Simulation summary

compound; symmetry; case; theory; remark; result
amorphous AlN; -; one Ar atom, at one cell's bottleneck, in a ring of 6 Al and 6 N atoms, centred 1.91 Å from the nearest atom of the undisturbed glass, closest contact Ar to Al 2.25 Å, at the transition state; r2SCAN+rVV10; "a learned potential made the glass; bonds of the glass change; a lower path may be missing"; "net Bader charge of the argon atom -0.22 e; maximum displacement magnitude among the glass matrix atoms 0.88 Å; strain energy stored in the glass 2.83 eV; residual network strain energy once the penetrant is removed 0.05 eV"
densified amorphous SiO2 network; -; one Ar atom, transition state with closest guest–host pair Ar···O at 2.43 Å, in one cell's bottleneck, bounded by a ring of 7 Si plus 7 O and centred 1.83 Å from the nearest atom of the glass without the guest; r2SCAN+rVV10; the glass is a bond-switching model; "net Bader charge of the argon atom -0.02 e; maximum displacement magnitude among the glass matrix atoms 0.63 Å; strain energy stored in the glass 1.51 eV"
Si40C44H60 model of a-SiC:H at 42 at% H; -; one Ar atom, transition state with closest guest–host pair Ar···H at 2.16 Å, in one cell's bottleneck centred 1.51 Å from the nearest atom of the glass without the guest; r2SCAN+rVV10; the glass is a bond-switching model; "net Bader charge of the argon atom -0.02 e; maximum displacement magnitude among the glass matrix atoms 1.25 Å; strain energy stored in the glass 0.49 eV"
hydrogenated amorphous silicon nitride (SiN:H) with 20% H (modelled as Si44N62H26); -; one Ar atom, at one cell's lowest site, centred 2.73 Å from the nearest atom of the undisturbed glass, closest contact Ar to H 2.73 Å, at rest; r2SCAN+rVV10; the glass is a bond-switching model; "net Bader charge of the argon atom -0.01 e; maximum displacement magnitude among the glass matrix atoms 0.01 Å; strain energy stored in the glass 0.00 eV"
amorphous SiOₓ with x = 1.75 (modelled as Si40O70); -; one Ar atom, at one cell's bottleneck, in a ring of 7 Si and 7 O atoms, centred 1.96 Å from the nearest atom of the undisturbed glass, closest contact Ar to O 2.60 Å, at the transition state; r2SCAN+rVV10; the glass is a bond-switching model; "net Bader charge of the argon atom 0.00 e; maximum displacement magnitude among the glass matrix atoms 0.66 Å; strain energy stored in the glass 0.70 eV"
cubic germanium; Fd-3m, no. 227; Ar in an interstitial site at the coherent twin boundary with (111) twin plane, net charge 0 e; r2SCAN (VASP); -; "argon Bader net charge at the most energetically favourable site within the fault -0.2 e; minimum Ar–Ge separation for the most stable site within the fault 2.780 Å; Q_Bader(Ar), far from the fault -0.2 e; d_min(Ar–Ge) far from the fault 2.660 Å; relaxation volume at a bulk-like site far from the fault plane 30.0 Å³"
non-crystalline SiO2 with 1 mol of OH per 6 mol of Si (simulation cell Si36O75H6); -; one Ar atom, at the saddle point, passing through a ring of 10 Si and 10 O at one cell's bottleneck, centered 0.64 Å from the nearest atom of the glass before gas insertion, closest approach Ar to H 2.32 Å; r2SCAN+rVV10; the glass is a bond-switching model; "net Bader charge of the argon atom 0.00 e; maximum displacement magnitude among the glass matrix atoms 1.86 Å; strain energy stored in the glass 1.36 eV"
organosilicate glass (SiCOH) with 25% of its bridges as Si-CH2-Si (Si32C16O48H32 model); -; one Ar atom, lowest-energy interstitial site of one cell, centre 2.75 Å from the nearest pristine host atom, shortest contact with the host Ar···H 2.84 Å, static configuration; r2SCAN+rVV10; the glass is a bond-switching model; "net Bader charge of the argon atom -0.01 e; maximum displacement magnitude among the glass matrix atoms 0.12 Å; strain energy stored in the glass 0.00 eV"